Simulation summary

At the PBEsol level, hexagonal TiCoGe (space group P-62m) shows a D(E) averaged from about 0.2 eV below to about 0.2 eV above E<sub>F</sub> of 0.823 states/eV per atom, a spin polarization near E<sub>F</sub> of 5.49 % and a highest spin magnetic moment among all atomic sites of 0.130 Bohr magnetons.
According to PBEsol+DMFT, cubic TiCo<sub>5</sub> (space group F-43m) (on the lattice of HfCo5) has a max. long-lived d moment (PM state) of 1.516 Bohr magnetons and a highest instantaneous on-site magnetic moment of the d electrons of 1.834 Bohr magnetons.